## decomposition of surface-bound N2H4 to surface-bound NH2NH and H on Ru(0001) with 5.9 coadsorbed Cl atoms per nm², surface cell area 1.02 nm²
RPBE//rev-vdW-DF2 results
remark: any barrier to entering the layer is left out
transition-state energy relative to the gas-phase reactant: 0.43 eV

## decomposition of surface-bound Si2H6 to surface-bound SiH3SiH2 and H on Mo(321) with 6.3 coadsorbed I atoms per nm², surface cell area 1.11 nm²
optB88-vdW//rev-vdW-DF2 results
remark: the same calculation in rev-vdW-DF2 missed its lab check on clean surfaces' barriers; the layer rearranges into a higher form than its reference, and a lower one may exist; the saddle is mainly another motion than the bond's breaking
transition-state energy relative to the gas-phase reactant: -1.05 eV

## surface reaction Rh(acac)(CO)2* → Rh(CH3C(O)CHC(CH2)O)(CO)2* + H* on the Rh(211) surface carrying 5.6 preadsorbed Al per square nanometre, 1.78 nm² cell, acac: acetylacetonate
rev-vdW-DF2 results
remark: this method missed its lab check on clean surfaces' barriers
transition-state energy relative to the gas-phase reactant: -4.31 eV